DFT results

| Compound | Method | Remark | Hf-Cl distance in the transition state (breaking bond) [Å] | Cl-H distance in the transition state (forming bond) [Å] | Magnitude of the transition state's imaginary frequency (rigid slab) [cm-1] | Net Bader charge on the adsorbate in the transition state [e] | Zero-point correction to the forward barrier [eV] |
|---|---|---|---|---|---|---|---|
| HfCl₄(a) + H(a) → HfCl₃(a) + HCl(a) step on the Si termination of HfSi(210) (axis lengths b < c < a) | rev-vdW-DF2 | a reactant or product has no intact minimum | 4.29 | 1.40 | 130 | -0.23 | -0.05 |